First-principles data

Q: What does ωB97M-V/SMD//B3LYP-D4 give for the splitting of the Si–Br bond in Si(SiH3)3–Br (a cluster mimicking Si after halogen-based etching) on reaction with HF under aqueous conditions (associative attack at 1 molar etchant, with 6 more water molecules included explicitly) (remark: this method missed its lab check; rough, as its top isn't a saddle)?
A: The free energy of activation ΔG_act (25 °C, max. rise from reactants or any prior minimum) is 33.8 kJ mol⁻¹, the log10 of the pseudo-first-order Eyring rate constant per bond in s⁻¹ at 25 °C and 1 mol/L etchant is 6.9 and the log k2 (Eyring, per bond, k2 in M⁻¹ s⁻¹, 25 °C, infinite dilution) is 6.9.

Q: What does r2SCAN-D4/SMD//B3LYP-D4 give for the aqueous oxidation of the Si-Si bond of Si(OSiH3)(SiH3)(OH)-SiH3 (a cluster model of silicon with oxygen) by peracetic acid (3 further explicit waters, etchant at 1 mol/L, a second alternative to the lowest path found, one-step oxidation) (remark: this method missed its lab check)?
A: The free energy of activation ΔG_act (25 °C, max. rise from reactants or any prior minimum) is 45.0 kJ mol⁻¹.

Task: estimate the LC-ωPBE-D3(BJ)/SMD//B3LYP-D4 result for the reaction SiF3-OZr(OH)3 + H2O (aqueous Si–O cleavage, Zr silicate cluster model) (pure water, 3 explicit water molecules added, associative alternative to the lowest pathway identified) (remark: this method missed its lab check; the metal has fewer neighbors than in many solids, so may react far more easily than its film; the metal may hold too few waters; forms with a further bridge, which can be much lower, were left out).
Answer: free energy of activation ΔG_act (25 °C, max. rise from reactants or any prior minimum) 55.8 kJ mol⁻¹

Q: What does ωB97M-V/C-PCM//B3LYP-D4 give for the aqueous cleavage of the Si-O bond of Si(OH)3-OPO(OH)2 (a cluster model of phosphosilicate glass) by HF with HCl (associative reaction path, 1 M etchant as a preformed complex, 3 added explicit waters) (remark: this method missed its lab check)?
A: The free energy of activation ΔG_act (25 °C, max. rise from reactants or any prior minimum) is 50.1 kJ mol⁻¹ and the log₁₀(k_TST/s⁻¹) per bond (25 °C, [preassociated etchant] = 1 M) is 4.0.